- Li2TaNbO6 (space group R3), +1% uniaxial strain along [0001]: PBEsol cell volume per atom 10.6 Å³/atom
- Co2CrSi (space group Fm-3m): PBE cell volume per atom 11.2 Å³/atom